[PBEsol+DMFT] B1 Co3 Sc1 (space group Pm-3m, No. 221): largest paramagnetic-state d-shell local moment at long times = 0.292 μ_B, largest equal-time local magnetic moment of any d shell = 1.419 μ_B, mass enhancement factor = 1.726